Simulation summary

r2SCAN+U predicts that RhCoLi$_2$O$_4$ (No. 26) has a quadrupole coupling of ⁷Li of 0.202 MHz.
r2SCAN gives Zr$_2$CS (No. 166) a density of 6.01 g/cm³, an energy above competing phases of 69 meV/atom and a states at Fermi level of 0.32 per eV per atom. When Zr2CS (P63/mmc) is measured, the density is 6.2 g/cm³ (theoretical density from lattice parameters).
r2SCAN+rVV10 predicts that InGaAl2Sb4 (R3m) has a calculated Kane energy of the transition across the least direct gap of 2.75 eV and a calculated height of the onset of absorption above the band gap of 0.63 eV.
r2SCAN predicts that Ta$_3$In$_2$S$_6$ (No. 38) has a net moment of 0.00 μB/atom.
r2SCAN+rVV10 gives K2PtCl6-type K$_2$SiH$_6$ an energy of formation of -0.27 eV/atom.
r2SCAN predicts that GaScZnO$_4$ (No. 160) (temperature: 300, carriers: electrons, doping: 19) has an electronic permittivity, as AMSET was given it of 4.0, a static permittivity, as AMSET was given it of 14.5, a polar phonon's effective energy of 71 meV and a longitudinal modulus, as AMSET was given it of 278 GPa.
r2SCAN predicts that BaCO$_3$ (No. 186) has a calculated least direct gap of 5.06 eV.
r2SCAN gives WRaO$_4$ (No. 88) a net moment of 0.00 μB/atom.
r2SCAN predicts that α-Na$_3$PO$_4$ has a largest longitudinal piezoelectric stress coefficient of 0.33 C/m², a largest longitudinal piezoelectric strain coefficient of 5.7 pC/N, a largest longitudinal piezoelectric voltage coefficient of 89.0 mV m/N, a largest piezoelectric shear coefficient of 20.0 pC/N, a hydrostatic piezoelectric coefficient of 0.0 pC/N and a largest coupling of a longitudinal thickness vibration of 1.9 %.
PBEsol gives SrCdZnO3 (Cc) a calculated least direct gap of 1.17 eV.
HSE06 gives SrLi$_4$Sb$_2$ (No. 194) a calculated least direct gap of 1.77 eV.
r2SCAN gives PbK$_2$O$_3$ (No. 36) (remark: without LO-TO splitting) a top optical phonon of 594 cm-1.